PBEsol+DMFT run on Rh2CuSn (space group I4/mmm) finished: largest paramagnetic-state d-shell local moment at long times = 0.044 Bohr magnetons, maximum short-time (τ = 0) d-shell moment = 1.135 Bohr magnetons, quasiparticle mass renormalization = 1.142
HSE06 run on MnAu4 (space group I4/m), with the lattice vectors of TiAu4 (remark: without LO-TO splitting) finished: highest Γ-point phonon frequency = 173 cm⁻¹